MACE-MPA-0 (machine-learned potential) gives orthorhombic Al$_2$HfO$_6$Pb (space group #44) (-3% equibiaxial strain in (010)) a cell volume per atom of 10.7 Å³ per atom. r²SCAN gives rhombohedral As$_4$Ga$_3$In$_2$N (space group #160) a cell volume per atom of 22.3 Å³ per atom.